DFT results

Co6Fe3Al2In (space group Immm), -2.25% uniaxial strain along [100], other dimensions held by PBEsol → magnetic moment 1.25 μ_B/atom